fivefold-coordinated site on the α-AlF3 (01-12) surface, top Al atom (originally bonded to 5 F) carrying 2 OH (the surface has 2 F fewer), 1.92 nm² supercell by r2SCAN+rVV10 -> Bader partial charge on the aluminum atom 2.63 e, summed ligand Bader charge -1.69 e, displacement of the Al atom away from the surface 0.01 Å, shortest Al-surface bond distance, d_min 1.74 Å, residual coordination number of the Al atom to the surface 3